Calculated properties

an adlayer of atomic Pt on Si-terminated PtSi(011) (axes b < a < c), 1.58 nm² cell by optB88-vdW//rev-vdW-DF2 (remark: not checked against measurements; the surface itself rearranges; may be far too high, as forms that rebuild the surface were set aside) => adsorbate formation energy averaged over the layer, 17.7 nm⁻², taking Pt(s) as the zero of energy for Pt 0.00 eV
t-HfO2 (100) slab in vacuum (P42/nmc, 8 cation layers), (a, b, c) = (3.6, 3.6, 5.2) Å for indexing, bare slab in a (1 × 2) simulation cell by r2SCAN+rVV10 (remark: not checked against measurements; it may have no barrier to the lower form; only metastable) => average metal–oxygen bond distance for O bonded to 2 cations on the side with the higher vacuum level 2.05 Å, ⟨q_Bader⟩ of O bound to 2 cations at the higher-E_vac surface -1.27 e, average metal–oxygen bond distance for O bonded to 3 cations on the side with the higher vacuum level 2.15 Å, ⟨q_Bader⟩ of O bound to 3 cations at the higher-E_vac surface -1.31 e
wurtzite GaN with Zn on 8.33% of the cation sites and Zr on 8.33% of the cation sites, (0001) film at 0% biaxial strain, one quasi-random Ga40Zn4Zr4N48 cell, single domain by r²SCAN (remark: not checked against measurements) => e33 piezoelectric coefficient 1.13 C/m², e31 piezoelectric coefficient -0.48 C/m², e15 piezoelectric coefficient -0.28 C/m², clamped-film piezoelectric coefficient e31,f -0.83 C/m²
hydroxylated α-Al2O3(0001), with 15.3 bridging OH per nm², reaction O-H* + AlMe2(OiPr) → O-AlMe(OiPr)* + CH4 (first ligand exchange), 1.37 nm² cell by ωB97M-V//r2SCAN+rVV10 (remark: not checked against measurements) => pre-reaction adsorption energy, negative when bound -2.24 eV, energy change on going from the separated reactants to the separated products -2.58 eV, energy of reaction from isolated reactants to isolated products, at the best site identified -3.02 eV, reaction energy from separated reactants to adsorbed products, before desorption -2.76 eV, desorption energy E_des (gaseous product) 0.18 eV